First-principles data

We ran HSE06 (relaxed in HSE06) on Cl on O's site in amorphous In-Ga-Zn oxide (In:Ga:Zn = 1:1:2) (remark: a learned potential made the glass; not checked against measurements) and found that its standard deviation across sites of the reaction energy ΔE for V_O (q = +2) + ½Cl$_2$ → filled vacancy (q = +1) at E$_F$ = E$_{CBM}$ is 0.67 eV.